Simulation summary

Within rev-vdW-DF2, Mo((CH3)3CN)2(CH3NCH2)(N(CH3)2) adsorbed on Si-terminated tetragonal MoSi2(112) is found to have a longest C-C bond length within the adsorbate of 1.54 Å.
adsorbed Si(CH3)(OC(CH3)(CHC(CH3)(O))) on iridium (111) was studied in rev-vdW-DF2, where its longest C-C bond length within the adsorbate equals 1.56 Å.
Within rev-vdW-DF2, SiH2OC(CH3)(CHC(CH3)(O)) adsorbed on Ru/Si-terminated CsCl-type RuSi(110) is found to have a longest C-C bond length within the adsorbate of 1.52 Å, a longest C-O bond length within the adsorbate of 1.44 Å, a O-Si bond length within the adsorbate of 1.74 Å and a longest Si-H bond length within the adsorbate of 1.75 Å.
Ni(CH2CHCH) on Al/Ni-terminated NiAl(110) was studied in rev-vdW-DF2, where its longest C-C bond length within the adsorbate equals 1.46 Å.
Within rev-vdW-DF2, CH3CH2CH3 adsorbed on Si-terminated TiSi(210) (axes b < c < a) is found to have a longest C-C bond length within the adsorbate of 1.53 Å.
TaCp(CO)3 adsorbed on Si-terminated TaSi2(10-12) was studied in rev-vdW-DF2 (remark: the surface itself rearranges), where its longest C-C bond length within the adsorbate equals 1.43 Å and its longest C-O bond length within the adsorbate equals 1.28 Å.
the cyclo-CH2CH2CH2CH2CH2 adsorption structure on W(110) was studied in rev-vdW-DF2, where its longest C-C bond length within the adsorbate equals 1.54 Å.
Mo(CH3C(CH2)(CH3)N)((CH3)3CN)Cl2 adsorbed on Mo(110) was studied in rev-vdW-DF2, where its longest C-C bond length within the adsorbate equals 1.56 Å, its longest Mo-N bond length within the adsorbate equals 2.13 Å, its longest C-N bond length within the adsorbate equals 1.52 Å and its longest Mo-Cl bond length within the adsorbate equals 2.93 Å.
adsorbed Si(CH3)(OC(CF3)(CHC(CF3)(O))) on ruthenium (0001) was studied in rev-vdW-DF2, where its longest C-C bond length within the adsorbate equals 1.53 Å and its longest C-F bond length within the adsorbate equals 1.38 Å.
c-[CH(SiI)CHCHCHCH] adsorbed on MnP-structured RhSi(011) with Si termination (axis order b < a < c) was studied in rev-vdW-DF2, where its longest C-C bond length within the adsorbate equals 1.58 Å.
Within rev-vdW-DF2, cyclo[CH2CH2CH2CH2CHCH] adsorbed on Al-terminated Al3Ti(110) is found to have a longest C-C bond length within the adsorbate of 1.53 Å.
Within rev-vdW-DF2, the CH3CH(CH3)OH/Cu(111) adsorption system is found to have a longest C-C bond length within the adsorbate of 1.52 Å and a C-O bond length within the adsorbate of 1.46 Å.
cyclo[CH2CH2CH2CH2CH2CH2] adsorbed on Rh(211) was studied in rev-vdW-DF2, where its longest C-C bond length within the adsorbate equals 1.53 Å.
Cu(cyclo[CCHCHCHCH])(P(CH3)3) adsorbed on Al-terminated θ-CuAl2(001) was studied in rev-vdW-DF2 (remark: some starts fell apart, so it may be short-lived), where its longest C-C bond length within the adsorbate equals 1.49 Å.
Within rev-vdW-DF2, Ta(NH2)Cp2 adsorbed on N-terminated ε-TaN(10-11) is found to have a longest C-C bond length within the adsorbate of 1.55 Å, a C-H bond length within the adsorbate of 1.15 Å and a Ta-N bond length within the adsorbate of 2.23 Å.
cyclo[CH2CH2CH2CH2CH2] adsorbed on Mo/N-terminated β-Mo2N(001) was studied in rev-vdW-DF2, where its longest C-C bond length within the adsorbate equals 1.55 Å.